Computed values

cristobalite-like germanium diselenide (I-42d), Ga-for-Ge substitution, using elemental reference phases for the atomic chemical potentials by r2SCAN+rVV10 with HSE06 band edges (remark: not checked against measurements) => energy of defect formation with the Fermi level at the gap centre -0.76 eV, favoured charge state with the Fermi energy at the middle of the band gap -1 e
beta-Ga2O3 (C2/m), interstitial N, with the pure elements as reservoirs by HSE06 (remark: a lower state may be missing; not checked against measurements) => energy of defect formation with the Fermi level at the gap centre 4.72 eV, favoured charge state with the Fermi energy at the middle of the band gap 1 e, defect formation energy at the valence band maximum (q = +3) -0.85 eV, defect formation energy at the valence band maximum (q = +1) 2.61 eV, defect formation energy at the valence band maximum (q = 0) 4.77 eV, defect formation energy at the valence band maximum (q = -1) 8.90 eV
tetragonal rutile stannic oxide, interstitial Mn atom, using elemental reference phases for the atomic chemical potentials by rev-vdW-DF2 with HSE06 band edges (remark: a lower state may be missing; an unsure finite-size correction; not checked against measurements) => energy of defect formation with the Fermi level at the gap centre -1.58 eV, favoured charge state with the Fermi energy at the middle of the band gap 3 e
wurtzite InN (P63mc), C on N's site, with the pure elements as reservoirs by r2SCAN with HSE06 band edges (remark: an unsure finite-size correction; not checked against measurements) => energy of defect formation with the Fermi level at the gap centre 3.38 eV, favoured charge state with the Fermi energy at the middle of the band gap 0.00 e
magnesium aluminum oxide spinel, Hf-for-Al substitution, using elemental reference phases for the atomic chemical potentials by HSE06 (remark: a lower state may be missing; a hybrid suits this metal reservoir poorly; not checked against measurements) => energy of defect formation with the Fermi level at the gap centre -0.01 eV, favoured charge state with the Fermi energy at the middle of the band gap 1 e, defect formation energy at the valence band maximum (q = +1) -3.60 eV, defect formation energy at the valence band maximum (q = 0) 2.69 eV, defect formation energy at the valence band maximum (q = -1) 9.66 eV
tetragonal barium titanium oxide (P4mm), As-for-Ba substitution, using elemental reference phases for the atomic chemical potentials by HSE06 (remark: the perfect host is probably unstable at 0 K; not checked against measurements) => energy of defect formation with the Fermi level at the gap centre 4.30 eV, favoured charge state with the Fermi energy at the middle of the band gap 1 e, defect formation energy at the valence band maximum (q = +3) 1.61 eV, defect formation energy at the valence band maximum (q = +2) 1.93 eV, defect formation energy at the valence band maximum (q = +1) 2.62 eV
zinc-blende gallium(III) phosphide (F-43m), interstitial Si atom, using elemental reference phases for the atomic chemical potentials by rev-vdW-DF2 with HSE06 band edges (remark: a lower state may be missing; the guest may have taken a host atom's site; not checked against measurements) => energy of defect formation with the Fermi level at the gap centre 4.31 eV, favoured charge state with the Fermi energy at the middle of the band gap 0.00 e
B-tantalum(V) oxide, Hf-for-Ta substitution, using elemental reference phases for the atomic chemical potentials by rev-vdW-DF2 with HSE06 band edges (remark: not checked against measurements) => energy of defect formation with the Fermi level at the gap centre -0.44 eV, favoured charge state with the Fermi energy at the middle of the band gap -1 e
zirconium oxide (P42/nmc), Rh-for-Zr substitution, using elemental reference phases for the atomic chemical potentials by r2SCAN with HSE06 band edges (remark: not checked against measurements) => energy of defect formation with the Fermi level at the gap centre 10.01 eV, favoured charge state with the Fermi energy at the middle of the band gap -1 e
4H-silicon carbide, In-for-C substitution, Wyckoff site 2b, CN = 4 (Si), d_avg = 1.88 Å, elemental reservoirs by r2SCAN with HSE06 band edges (remark: not converged with the cell's size; not checked against measurements) => energy of defect formation with the Fermi level at the gap centre 9.69 eV, favoured charge state with the Fermi energy at the middle of the band gap 1 e
zinc-blende aluminum arsenide (F-43m), Mn-for-Al substitution, using elemental reference phases for the atomic chemical potentials by HSE06 (remark: a hybrid suits this metal reservoir poorly; not checked against measurements) => energy of defect formation with the Fermi level at the gap centre 0.41 eV, favoured charge state with the Fermi energy at the middle of the band gap -1 e, defect formation energy at the valence band maximum (q = +1) 0.94 eV, defect formation energy at the valence band maximum (q = 0) 0.98 eV, defect formation energy at the valence band maximum (q = -1) 1.46 eV
wurtzite cadmium selenide, Si-for-Cd substitution, using elemental reference phases for the atomic chemical potentials by rev-vdW-DF2 with HSE06 band edges (remark: not checked against measurements) => energy of defect formation with the Fermi level at the gap centre 0.78 eV, favoured charge state with the Fermi energy at the middle of the band gap 2 e
sinoite (disilicon dinitride oxide), Ag-for-Si substitution, using elemental reference phases for the atomic chemical potentials by HSE06 (remark: not checked against measurements) => energy of defect formation with the Fermi level at the gap centre 9.27 eV, favoured charge state with the Fermi energy at the middle of the band gap -2 e, defect formation energy at the valence band maximum (q = +1) 11.27 eV, defect formation energy at the valence band maximum (q = 0) 11.68 eV, defect formation energy at the valence band maximum (q = -1) 13.15 eV, defect formation energy at the valence band maximum (q = -2) 15.87 eV
ZB indium(III) phosphide, Y-for-In substitution, using elemental reference phases for the atomic chemical potentials by r2SCAN+rVV10 with HSE06 band edges (remark: not checked against measurements) => energy of defect formation with the Fermi level at the gap centre -1.35 eV, favoured charge state with the Fermi energy at the middle of the band gap 0.00 e
B1 magnesia, B-for-O substitution, using elemental reference phases for the atomic chemical potentials by r2SCAN with HSE06 band edges (remark: an unsure finite-size correction; not checked against measurements) => energy of defect formation with the Fermi level at the gap centre 10.82 eV, favoured charge state with the Fermi energy at the middle of the band gap 3 e
wurtzite gallium(III) nitride (P63mc), Ge-for-Ga substitution, using elemental reference phases for the atomic chemical potentials by HSE06 (remark: not checked against measurements) => energy of defect formation with the Fermi level at the gap centre 0.37 eV, favoured charge state with the Fermi energy at the middle of the band gap 1 e, defect formation energy at the valence band maximum (q = +1) -1.24 eV
zinc-blende gallium antimonide, interstitial Ru atom, using elemental reference phases for the atomic chemical potentials by r2SCAN+rVV10 with HSE06 band edges (remark: an unsure finite-size correction; a lower state may be missing; not checked against measurements) => energy of defect formation with the Fermi level at the gap centre 2.46 eV, favoured charge state with the Fermi energy at the middle of the band gap 0.00 e
α-stannous oxide, interstitial Mg atom, using elemental reference phases for the atomic chemical potentials by HSE06 (remark: an unsure finite-size correction; a lower state may be missing; not checked against measurements) => energy of defect formation with the Fermi level at the gap centre 1.12 eV, favoured charge state with the Fermi energy at the middle of the band gap 2 e, defect formation energy at the valence band maximum (q = +2) 0.78 eV, defect formation energy at the valence band maximum (q = +1) 0.99 eV, defect formation energy at the valence band maximum (q = 0) 1.27 eV
wurtzite aluminum nitride (P63mc), Ti-for-Al substitution, using elemental reference phases for the atomic chemical potentials by HSE06 (remark: a hybrid suits this metal reservoir poorly; not checked against measurements) => energy of defect formation with the Fermi level at the gap centre 0.36 eV, favoured charge state with the Fermi energy at the middle of the band gap 1 e, defect formation energy at the valence band maximum (q = +1) -2.44 eV, defect formation energy at the valence band maximum (q = 0) 1.11 eV, defect formation energy at the valence band maximum (q = -1) 6.03 eV
α-quartz SiO2 (P3221), Pb on Si's site, with the pure elements as reservoirs by HSE06 (remark: not checked against measurements) => energy of defect formation with the Fermi level at the gap centre 8.20 eV, favoured charge state with the Fermi energy at the middle of the band gap 0.00 e, defect formation energy at the valence band maximum (q = +1) 8.03 eV, defect formation energy at the valence band maximum (q = 0) 8.20 eV, defect formation energy at the valence band maximum (q = -1) 12.93 eV, defect formation energy at the valence band maximum (q = -2) 17.78 eV
diamond cubic Si (Fd-3m), Te on Si's site, with the pure elements as reservoirs by r2SCAN with HSE06 band edges (remark: not checked against measurements) => energy of defect formation with the Fermi level at the gap centre 1.76 eV, favoured charge state with the Fermi energy at the middle of the band gap 2 e
anatase titania (I41/amd), Mg-for-Ti substitution, using elemental reference phases for the atomic chemical potentials by r2SCAN with HSE06 band edges (remark: not checked against measurements) => energy of defect formation with the Fermi level at the gap centre 4.50 eV, favoured charge state with the Fermi energy at the middle of the band gap -2 e
B20 ruthenium monosilicide, H-for-Si substitution, using elemental reference phases for the atomic chemical potentials by r2SCAN with HSE06 band edges (remark: an unsure finite-size correction; not checked against measurements) => energy of defect formation with the Fermi level at the gap centre 2.64 eV, favoured charge state with the Fermi energy at the middle of the band gap -2 e
YAG (Y3Al5O12) (Ia-3d), interstitial Ti, with the pure elements as reservoirs by rev-vdW-DF2 with HSE06 band edges (remark: a lower state may be missing; an unsure finite-size correction; not checked against measurements) => energy of defect formation with the Fermi level at the gap centre 1.53 eV, favoured charge state with the Fermi energy at the middle of the band gap 3 e